Calculated properties

Mn substituting for Nb in TiTa6Nb2 [P-3m1] (1 in 8) was studied in MACE-MPA-0 (machine-learned potential), where its ΔE_sub equals -0.15 eV.
Within DSH, Ge substituting for Pb in tetragonal PbTiO3 [P4mm] (1 in 8) is found to have a computed maximum gap around the Fermi energy of 3.531 eV and a computed occupied-unoccupied gap of 3.531 eV.
Within r2SCAN meta-GGA, a Ga-on-In substitution in Ag2In2Se3Te [C2] (site fraction 1/8) is found to have a ΔE_sub of 0.07 eV.
CrNiP [Pnma] was studied in HSE06 hybrid DFT (remark: not the ground state), where its average DOS within approximately ±0.4 eV of the Fermi level equals 0.122 states/eV per atom, its spin polarization near the Fermi level equals 53.42 % and its largest local magnetic moment (spin contribution) equals 3.035 Bohr magnetons.
Within r2SCAN meta-GGA, an Al-on-Ta substitution in cubic perovskite KTO (site fraction 1/8) (remark: doubtful) is found to have a ΔE_sub of 5.91 eV.
Within r2SCAN meta-GGA, Ge4Si [C2/m] is found to have an average volume per atom of 22.2 A^3/atom.
Within r²SCAN+SOC, a Pb-on-Pt substitution in NbPt2 [Immm] (site fraction 1/18) (remark: doubtful: it includes the strain energy of another functional's geometry) is found to have a ΔE_sub of 2.16 eV.
Zn3SeTe2 [Cc] was studied in Stillinger-Weber (force field), where its bulk modulus equals 69 GPa.
Within r2SCAN meta-GGA, Fe6In2Sn3Pb [Imm2] (remark: not the ground state) is found to have a bulk modulus of 81 GPa.
Sc2V2GeSi [P4mm] was studied in r2SCAN meta-GGA, where its average DOS within approximately ±0.4 eV of the Fermi level equals 0.609 states/eV per atom, its spin polarization near the Fermi level equals 12.06 % and its largest local magnetic moment (spin contribution) equals 0.271 Bohr magnetons.
Within r2SCAN meta-GGA, the (010) surface of ZrTiSiGe [Pm] (16.6 Å film) is found to have an average DOS within approximately ±0.2 eV of the Fermi level of 0.447 states/eV per atom.
Y3Co2 [P-3m1] was studied in OFR2 (remark: doubtful: it includes the strain energy of another functional's geometry), where its ΔH_f equals -0.05 eV per atom.